DFT results

compound; theory; remark; 0 K thermochemical threshold energy [eV]
appearance of Cl⁺ from gaseous SbCl5 under electron impact (co-products: SbCl4 + 2 e⁻); PBE0-D3(BJ)//ωB97X-D3(BJ); not checked against measurements; 15.29